Calculated properties

Ba2SrTi3O9 in Amm2, -1.5% biaxial strain in the (001) plane by SevenNet-l3i5 (machine-learned potential) -> energy relative to the unstrained cell 5.750 meV/atom, mean in-plane stress, positive in tension -4.774 GPa
InBNP in P3m1, no. 156 by r2SCAN+rVV10 -> formation energy -0.06 eV/atom
InGaS2 in R3m, no. 160 by PET-MAD-S 1.6+D3(BJ) (machine-learned potential) -> lowest optical phonon at the zone centre (negative if imaginary) 57.66 cm⁻¹
Ge5C in P-62m, no. 189, (0001) plane strained biaxially by +2% by GFN1-xTB (tight binding) -> density of states within about 0.4 eV of the Fermi level 0.102 states/eV per atom, energy relative to the unstrained cell 8.780 meV/atom, mean in-plane stress, positive in tension 3.349 GPa
Zr2SSeTe2 in P3m1, no. 156 by PBE+D3(BJ) -> density of states within about 0.4 eV of the Fermi level 0.276 states/eV per atom
CdHgCa2S4 in P3m1, no. 156 by DFT-PBE -> bulk modulus 43 GPa
In2Cu in Fm-3m, no. 225, P = 20 GPa, initial space group I4/mmm by SCAN -> density of states within about 0.2 eV of the Fermi level 0.238 states/eV per atom, mean Fermi velocity 14.10 10⁵ m/s, enthalpy relative to the Fm-3m structure 0.00 meV/atom
NaMgNdHg in F-43m by DFT-PBEsol (remark: not the ground state) -> density of states within about 0.2 eV of the Fermi level 2.366 states/eV per atom, mean Fermi velocity 1.242 10⁵ m/s, spin polarisation near the Fermi level 58.18 %, shear modulus (Hill average) 12.16 GPa, Young's modulus (Hill average) 32.23 GPa, elastic constant C11 37.01 GPa
LaLuTi2O6 in P4/mmm by DFT-r2SCAN -> density of states within about 0.2 eV of the Fermi level 0.412 states/eV per atom
AsGa3N4 in P3m1, no. 156, cell parameters taken from InGa3N4 by PBE0@PBE -> calculated band gap 1.40 eV
HfZr2Ti2N5 in R-3m, no. 166, (0001) plane strained biaxially by -2.4% by DFT-r2SCAN -> calculated band gap 0.00 eV
YNi2Si2 in I4/mmm, no. 139 by DFT-PBE -> density of states within about 0.2 eV of the Fermi level 0.624 states/eV per atom
SnSiGeO6 in P2, no. 3 by TPSS (remark: doubtful) -> hole mass (harmonic mean over directions) 2.690 m_e
Lu2Si2O7 in P2_1/m, no. 11 by MACE-MPA-0+D3(BJ) (machine-learned potential) -> lowest optical phonon at the zone centre (negative if imaginary) 83.61 cm⁻¹
GaAl6As6Sb in R3m, no. 160 by PET-OMat-S+D3(BJ) (machine-learned potential) -> lowest optical phonon at the zone centre (negative if imaginary) 35.88 cm⁻¹
CuAu-ordered AgInSe2, (110) plane strained biaxially by +1.5% by DFT-PBEsol -> calculated band gap 0.00 eV [measured: unstrained AgInSe2 (chalcopyrite, I-42d): band gap = 1.24 eV (300 K)]